First-principles data

When a Hf atom (bonded to 6 O at 1.97 to 2.48 Å and 1 N at 2.54 Å; bonded to the added O; 2.6 Å into the monoclinic HfO2(010) from the electrode's outer plane) at interstitial O (4.1 Å into the monoclinic HfO2(010) from the electrode's outer plane) in a stack of TiN(001)/m-HfO2(010)/TiN(001) stack is calculated with LAK ΔSCF on r2SCAN geometries (remark: atoms' shifts narrowly missed their lab check; one small model of the interface; the stack has a lower, rebuilt form; includes a wider rearrangement of the stack; atoms move off their sites; a final state screened by an electron from the metal, up to 1 eV under the poorly screened one; the oxide's binding energies are probably too high), the Hf 4f binding energy relative to gas-phase HfF4 (solid referenced to the Fermi level, gas to the vacuum level) is -8.25 eV.
When a Hf atom (bonded to 6 O at 1.96 to 2.61 Å; 2.8 Å from the defect's centre; 2.8 Å into the monoclinic HfO2(010) from the electrode's outer plane) at an O vacancy (3.9 Å into the monoclinic HfO2(010) from the electrode's outer plane) in a stack of W(110)/monoclinic HfO2(010)/W(110) with an excess of 5.6 O atoms nm⁻² is calculated with r2SCAN ΔSCF (remark: atoms' shifts narrowly missed their lab check; one small model of the interface; includes a wider rearrangement of the stack; a final state screened by an electron from the metal, up to 1 eV under the poorly screened one; the oxide's binding energies are probably too high), the Hf 4f binding energy relative to gas-phase HfF4 (solid referenced to the Fermi level, gas to the vacuum level) is -9.39 eV.
We ran LAK ΔSCF on r2SCAN geometries on a Hf atom (bonded to 7 O at 1.97 to 2.34 Å; bonded to the added O; 2.8 Å into the monoclinic HfO2(010) from the electrode's outer plane) at interstitial O (3.8 Å into the monoclinic HfO2(010) from the electrode's outer plane) in a stack of Mo(110)/monoclinic HfO2(010)/Mo(110) with an excess of 5.6 O atoms nm⁻² (remark: atoms' shifts narrowly missed their lab check; one small model of the interface; includes a wider rearrangement of the stack; atoms move off their sites; a final state screened by an electron from the metal, up to 1 eV under the poorly screened one; the oxide's binding energies are probably too high) and found that its Hf 4f binding energy relative to gas-phase HfF4 (solid referenced to the Fermi level, gas to the vacuum level) is -8.57 eV.